Computed values

* trigonal Ag₂F(10-10) grown on t-ZrO₂(001): r2SCAN+rVV10 (remark: this method failed a lab check: work of separation) work of interfacial separation 1.53 J/m2
* amorphous Al0.5Mg0.5O0.91N0.23 on monolayer WS2: dielectric-dependent PBE0 (remark: a learned potential made the glass; this method failed its lab check) computed insulator band gap 5.023 eV
* IrO₂(110)–1L MoS₂ interface: r2SCAN+rVV10 with HSE06 band edges (remark: this method failed a lab check: a barrier's change between two contacts, against spectra) n-type barrier height 1.081 eV, p-type barrier height 0.997 eV
* Tb₂O₃/GaN heterojunction: dielectric-dependent PBE0 (remark: a learned potential made the glass; 4f levels left out) computed insulator band gap 5.160 eV
* Cmce Ga(001) on P-1 HfZrO4(001) [baddeleyite (001)]: r2SCAN+rVV10 with HSE06 band edges (remark: this method failed a lab check: a barrier's change between two metals on one substrate) n-type barrier height 0.98 eV, p-type barrier height 4.39 eV
* CaSi–Si(110) interface, with Sc segregation: r2SCAN with HSE06 band edges (remark: this method failed its lab check) n-type barrier height 0.48 eV, p-type barrier height 0.64 eV
* Mg(0001)/Hf-terminated HfB₂(0001) (aluminium diboride structure): r2SCAN+rVV10 work of separation (WoS) 2.56 J/m2, W_ad (capped at 2γ_metal) 1.33 J/m2, contact angle θ 0 deg, interface spacing 2.70 Å
* tetragonal CdSnAs₂(100)/chalcopyrite MgGeAs₂(001) interface: r2SCAN+rVV10 (remark: not checked against measurements) E_v(film) - E_v(substrate) 0.14 eV, E_c(film) - E_c(substrate) -1.07 eV
* orthorhombic PdGe(101) grown on chalcopyrite MgGeP₂(110): r2SCAN+rVV10 (remark: this method failed a lab check: work of separation) work of interfacial separation 1.62 J/m2
* Al0.75Ga0.25As/Ge on Cd0.1875Mg0.8125S(110): HSE06 + spin-orbit coupling E_v(first layer) - E_v(second layer) -1.099 eV, computed bandgap of the first layer 1.964 eV, computed bandgap of the second layer 0.604 eV
* cubic GeTe(100)/tetragonal ZnF₂(100) interface: r2SCAN+rVV10 with HSE06 band edges E_v(film) - E_v(substrate) 5.79 eV, E_c(film) - E_c(substrate) -0.08 eV
* substitutional C on the Ge/Si site at the PtSi(110)/Si₀.₅Ge₀.₅(111) interface, 1.25·10¹⁴ at./cm²: HSE (remark: another sort of site lies lower; the Fermi level reaches a band edge; an idealized interface; the same calculation in r2SCAN failed its lab check) n-type SBH modulation by the interfacial dopant, relative to the undoped contact -0.01 eV
* cubic CuCl(100) grown on tetragonal BaSe₃(001): r2SCAN+rVV10 work of interfacial separation 1.07 J/m2, shortest interatomic distance across the interface 2.31 Å, interfacial dipole energy 0.64 eV
* orthorhombic PdS₂(001) grown on cubic BaSnO₃(110): r2SCAN+rVV10 work of interfacial separation 0.42 J/m2, shortest interatomic distance across the interface 1.59 Å, interfacial dipole energy 0.31 eV
* Al₂O₃ with a Ru₃Ca metal gate: r2SCAN with HSE06 band edges (remark: a learned potential made the glass; doubtful) p-type barrier height 4.973 eV
* tetragonal Ir₃Si(001) grown on hexagonal C(0001): r2SCAN+rVV10 work of interfacial separation 0.58 J/m2, shortest interatomic distance across the interface 3.32 Å, ΔΦ (film relative to the substrate) 1.12 eV